r²SCAN run on triclinic ZrTi3B2 (P1), P1 order with 46% unlike pairs finished: average DOS within approximately ±0.4 eV of the Fermi level = 0.729 states/eV per atom, energy per atom referenced to the Cm atomic arrangement = 0.680 meV per atom
r²SCAN run on rhombohedral CrTi5HfN7 (R3m) finished: average DOS within approximately ±0.4 eV of the Fermi level = 0.362 states/eV per atom, spin polarisation near the Fermi level = -5.15 %, maximum spin magnetic moment on a single atom = 2.376 Bohr magnetons
PBEsol run on SnC9Si2 (P-4m2) finished: average DOS within approximately ±0.4 eV of the Fermi level = 0.096 states/eV per atom
r²SCAN run on orthorhombic Cr2OTeI2 (Pmmn), at 1 GPa finished: average DOS within approximately ±0.4 eV of the Fermi level = 0.591 states/eV per atom, spin polarisation near the Fermi level = 47.54 %, maximum spin magnetic moment on a single atom = 2.756 Bohr magnetons